Simulation summary

Calculations on the strontium-hydrogen pair (Sr_{Hf}–Hᵢ) in monoclinic HfO₂ (P2₁/c) (spin-polarized, total moment 1 μB at charge state 0 and 0 μB at charge state -1) with r2SCAN (remark: one charge is never the lowest (negative U)) yield a mass-weighted displacement ΔQ between charge states 0 and -1 of 3.49 amu^½ Å and a largest shift in atomic position between the relaxed 0 and -1 charge states of 0.21 Å.
Calculations on a platinum interstitial (Ptᵢ) in 4H-SiC (P6₃mc) (spin-polarized, total moment 1 μB at charge state +1 and 0 μB at charge state 0) with HISS yield a mass-weighted displacement ΔQ between charge states +1 and 0 of 2.36 amu^½ Å and a largest shift in atomic position between the relaxed +1 and 0 charge states of 0.20 Å.
Calculations on interstitial nitrogen (Nᵢ) in β-Si₃N₄ (spin-polarized, total moment 0 μB at charge state +1 and 1 μB at charge state 0) with r2SCAN yield a mass-weighted displacement ΔQ between charge states +1 and 0 of 1.79 amu^½ Å and a largest shift in atomic position between the relaxed +1 and 0 charge states of 0.23 Å.
Calculations on H_i near the a-Al₂O₃/a-InGaZnO₄ interface (host a-InGaZnO₄, depth from interface 1: 2.1 Å, bonded neighbors: 1 O at q = +1, 1 Zn at q = -1) with HSE06 (remark: one site in one model; one charge is only metastable; this method missed its lab check; includes rebonding) yield a mass-weighted displacement ΔQ between charge states +1 and -1 of 23.1 amu^½ Å.